First-principles data

hydrogen-terminated germanium (111) with one Ge-H bond per top-layer atom, etch step (*Ge)GeH(OH)2 → *GeH + Ge(OH)2(g) (Ge(OH)2 leaving), supercell cross-section 1.25 nm²
functional: HSE06-D3(BJ)//r²SCAN+rVV10 with a CCSD(T) cluster correction
remark: r2SCAN+rVV10 missed its lab check on barriers
E_act: 2.09 eV
reverse activation energy relative to the adsorbed products: 1.42 eV

low-cristobalite SiO2(101) with 4.9 single silanol groups per square nanometre, reaction O-Co(C5H5)* + NH3 → O-Co(NH2)* + CpH (co-reactant's ligand exchange; following O-H* + CoCp2 → O-Co(C5H5)* + CpH; the grafted Co is bonded to one O and one OH of the surface), periodic surface cell, 1.63 nm²
functional: RPBE//r²SCAN+rVV10
remark: r2SCAN+rVV10 missed its lab check on barriers; a spin crossing wasn't calculated; the reference surface isn't in its lowest form
ΔE‡ (from the adsorbed state): 1.85 eV
reverse activation energy from the adsorbed products: 0.52 eV
effective energy barrier including the desorption step (largest climb from any state to any later state): 1.85 eV

(100) HfF4 surface, ligand transfer F* + Si(CH3)3(NMe2) → NMe2* + SiF(CH3)3, which hands NMe2 to a top Hf atom (originally bonded to 6 F), 1.52 nm^2 surface supercell
functional: r²SCAN+rVV10
remark: this method missed its lab check on barriers; a lower path may exist
barrier height measured from the adsorbed state: 1.46 eV
transition state energy with respect to the separated reactants: -0.40 eV
reverse activation energy from the adsorbed products: 0.83 eV
overall activation barrier including product desorption (maximum energy increase from any state to a subsequent one): 1.48 eV

hydroxylated anatase TiO2(001) surface with a terminal OH density of 4.7 nm⁻², reaction O-H* + Si2Cl6 → O-Si(SiCl3)Cl2* + HCl (first ligand exchange; SiCl3 = trichlorosilyl), periodic surface cell, 1.28 nm²
functional: r²SCAN+rVV10
remark: this method missed its lab check on barriers; other bonds change too; the saddle may be that of another motion
energy barrier measured from an intermediate: 0.53 eV
ETS relative to separated reactants: -0.14 eV
ΔE‡_rev (referenced to an intermediate): 0.56 eV

(100)-oriented Si0.5Ge0.5 with a 2×1 surface whose dimer atoms each carry one H, etch step (*Ge)2(*SiH)Ge• + FNO(g) → (*Ge)2(*SiH)GeF + NO(g) (the dangling bond taking F from FNO), supercell cross-section 1.22 nm²
functional: r²SCAN+rVV10
remark: this method missed its lab check on barriers; no saddle was found; one random arrangement of the alloy; semilocal DFT tends to lower or remove radicals' barriers; the barrier from the intact adsorbed state is unknown
ΔE‡ relative to the initial state of the path: 0.00 eV

bare amorphous HfO2 surface, etch step *HfBr3 + HBr(g) → *HfBr3-Br + H (on 1 O), where Br is shared with Hf and Hf (HBr splitting its H-Br bond; once the site has reacted with 3 HBr), 1.19 nm^2 surface supercell
functional: r²SCAN+rVV10
remark: not checked against measurements; a higher saddle may lie on the way; a lower path may exist; a surface atom is also pulled from its site; one patch of a glass that a learned potential made; the saddle covers only a later part of the step; the saddle may be that of another motion
activation barrier from the start of the path: 0.00 eV
transition state energy with respect to the separated reactants: -0.67 eV
largest cumulative energy rise between any state and a later one on the reaction pathway: 0.00 eV

otherwise H-covered 4H-SiC(0001), reaction H(g) + CH3* → CH2* + H2(g) (abstraction by a radical) at a surface Si atom, a neighbouring Si bears H, 0.98 nm² cell
functional: ωB97M-V//r²SCAN+rVV10 with a CCSD(T) cluster correction
remark: r2SCAN+rVV10 missed its lab check on barriers
ΔE‡ (from the adsorbed state): 0.53 eV
ETS relative to separated reactants: 0.55 eV
reverse activation energy from the adsorbed products: 0.69 eV
effective energy barrier including the desorption step (largest climb from any state to any later state): 0.55 eV

unpassivated GaAs(110) surface, etch step *GaF + F2(g) → *GaF-F + F (on 1 As), where F is shared with Ga (F2 splitting its F-F bond; once the site has reacted with 1 F2), supercell cross-section 1.35 nm²
functional: rev-vdW-DF2//r²SCAN+rVV10
remark: not checked against measurements; a barrierless path may exist; a higher saddle may lie on the way; a lower path may exist; the molecule first splits at other atoms; the saddle covers only a later part of the step
ΔE‡ relative to the initial state of the path: 0.35 eV
TS energy relative to isolated reactants: -5.22 eV

β-Si3N4(0001) with respective NH2 and NH surface densities of 6.0 and 6.0 nm⁻², reaction N-GaMe2* + NH3 + NH3 → N-GaMe(NH2)* + CH4 + NH3 (co-reactant's ligand exchange; following N-H* + GaMe3 → N-GaMe2* + CH4; the grafted Ga is bonded to one N and one NH2 of the surface), slab area 1.50 nm² per cell
functional: RPBE//r²SCAN+rVV10
remark: r2SCAN+rVV10 missed its lab check on barriers
intrinsic activation energy (adsorbed state to transition state): 1.40 eV
TS energy relative to isolated reactants: 1.20 eV
reverse activation energy relative to the adsorbed products: 1.91 eV

fluorine-terminated silicon (110) with one Si-F bond per top-layer atom, etch step F2(g) → F (on the site's own Si and its neighbour Si) + F (on the site's own Si), with the surface's Si-Si parted (the first reaction of F2 near the Si-Si back bond of (*Si)(*SiF)SiF2; once the site has reacted with 1 F2), supercell cross-section 1.25 nm²
functional: RPBE//r²SCAN+rVV10
remark: r2SCAN+rVV10 missed its lab check on barriers; another bond may react more easily
barrier height ΔE‡ above the adsorbed pre-reaction complex: 0.10 eV
TS energy relative to isolated reactants: 0.19 eV
reverse activation barrier: 5.95 eV
overall forward barrier (maximum energy rise between any two states in reaction order): 0.19 eV

LiF(100), ligand transfer F* + SiI(CH3)3 → I* + SiF(CH3)3, which hands I to a top Li atom (originally bonded to 5 F), 1.18 nm² cell
functional: HSE06-D3(BJ)//r²SCAN+rVV10
remark: r2SCAN+rVV10 missed its lab check on barriers
barrier height measured from the adsorbed state: 1.33 eV
transition state energy with respect to the separated reactants: 0.68 eV
reverse activation energy from the adsorbed products: 0.95 eV

hydroxylated α-Al2O3(0001) surface bearing 15.3 bridging OH per nm², reaction O-H* + Ga(NMe2)3 → O-Ga(NMe2)2* + HNMe2 (first ligand exchange), slab area 1.37 nm² per cell
functional: HSE06-D3(BJ)//r²SCAN+rVV10
remark: r2SCAN+rVV10 missed its lab check on barriers; a lower path may exist
intrinsic activation energy (adsorbed state to transition state): 0.66 eV
TS energy relative to isolated reactants: -1.12 eV

bare InAs(110), reaction H2Se(g) → SeH* + H* (dissociative adsorption; SeH goes to the In atom and H to the As atom) at two bonded surface atoms (bare In and bare As), periodic surface cell, 1.57 nm²
functional: r²SCAN+rVV10
remark: this method missed its lab check on barriers
ΔE‡ (from the adsorbed state): 0.76 eV
ETS relative to separated reactants: -0.07 eV
barrier for the reverse reaction: 1.00 eV

fluorinated β-Ga2O3(010) with 11.6 F/nm², ligand transfer F* + B(CH3)3 → CH3* + BF(CH3)2, which hands CH3 to a top Ga atom (originally bonded to 3 F and 2 O), 1.37 nm^2 surface supercell
functional: r²SCAN+rVV10
remark: this method missed its lab check on barriers; the surface is metastable, as it has a lower form
barrier height measured from the adsorbed state: 0.36 eV
transition state energy with respect to the separated reactants: -0.27 eV
reverse activation energy from the adsorbed products: 1.46 eV
overall activation barrier including product desorption (maximum energy increase from any state to a subsequent one): 1.20 eV

β-ZrF4 (100) surface, ligand transfer F* + HBr → Br* + HF, which hands Br to a top Zr atom (originally bonded to 6 F), 1.54 nm^2 surface supercell
functional: RPBE//r²SCAN+rVV10
remark: r2SCAN+rVV10 missed its lab check on barriers; a barrierless path may exist
barrier height measured from the adsorbed state: 0.31 eV
transition state energy with respect to the separated reactants: 0.57 eV
reverse activation energy from the adsorbed products: 0.11 eV

hydrogen-covered germanium (001) 2×1 surface, reaction GeCl2(g) + H* → GeHCl2* (insertion in a surface bond) at a surface Sn atom next to Ge, periodic surface cell, 2.56 nm²
functional: RPBE//r²SCAN+rVV10
remark: not checked against measurements
ΔE‡ (from the adsorbed state): 0.78 eV
ETS relative to separated reactants: 0.88 eV
barrier for the reverse reaction: 1.26 eV
max(Ej − Ei) over all states i and later states j of the reaction path: 0.88 eV